Simulation summary

Q: What does r2SCAN give for Li3PH2 (No. 161)?
A: The orientation-averaged dn/dp is 26.05 10⁻³ per GPa, the maximum stress-optic constant C is 30.96 per TPa, the maximum M2 (longitudinal acoustic mode) is 19.76 10⁻¹⁵ s³/kg and the largest Brillouin scattering figure of merit n⁷p²/ρv is 1407.5 10⁻⁹ m² s/kg.

Q: What does r2SCAN give for Mg2HgIn (P4/mmm)?
A: The formation energy per atom is -0.2 eV atom⁻¹.

Task: estimate the HSE06 with spin-orbit coupling result for CsSbS2 (No. 15).
Answer: offset of the lowest direct bandgap above the fundamental bandgap (HSE06 hybrid functional with spin–orbit interaction) 0.00 eV and HSE06 energy gap without minus with spin-orbit interaction 0.05 eV

Q: What does r2SCAN give for TaO(AsO4) (No. 85)?
A: The net magnetic moment μ is 0.0 μB/atom.

Task: estimate the r2SCAN result for Sr4Pt4GeP3 (No. 187).
Answer: crystal density 7.97 g/cm^3, energy above the convex hull of competing phases 35 meV/atom, energy of cohesion 4.82 eV atom⁻¹ and DOS at the Fermi level 0.48 per eV per atom

Q: What does PBEsol give for NaSrAu2 (No. 225) (wavelength: 633, thickness: 10)?
A: The difference in reflectivity between polarization directions at a wavelength of 633 nm is 0 points.

Task: estimate the r2SCAN+D4 result for LaSbTe (No. 129).
Answer: formation energy per atom -1.5 eV atom⁻¹

Q: What does r2SCAN give for Ba2Sr2Ti3GeO12 (No. 166)?
A: The net magnetic moment μ is 0.0 μB/atom.

Q: What does r2SCAN, from the Fermi surface give for ScIrGe (Ima2)?
A: The mean free-carrier plasma frequency ωpl is 3.11 eV.

Q: What does r2SCAN+rVV10 give for Hg3PClF5 (Cm)?
A: The optical transmission window width above the lowest-energy plasmon is 1.82 eV, the energy width of the hyperbolic regime is 3.66 eV, the C*ab is 3, the CIE L* is 70, the colour coordinate a* is 3 and the colour coordinate b* is 1.

Q: What does r2SCAN give for LuScRuPt (No. 216)?
A: The average volume per atom is 18 Å^3/atom.

Q: What does r2SCAN give for Hf3SiO8 (No. 8)?
A: The crystal density is 9.06 g/cm^3, the energy above the convex hull of competing phases is 57 meV/atom and the energy of cohesion is 7.44 eV atom⁻¹.